Computed values

compound & space group & theory & result \\
\hline
GeAsP & P1 & r²SCAN+rVV10 & average partial charge on germanium by Bader partitioning 0.32 e; average partial charge on arsenic by Bader partitioning -0.06 e; average partial charge on phosphorus by Bader partitioning -0.25 e \\
Th₂SrSe₅ & #14 & r²SCAN+rVV10 & average partial charge on strontium by Bader partitioning 1.54 e; average partial charge on thorium by Bader partitioning 2.23 e; average partial charge on selenium by Bader partitioning -1.20 e \\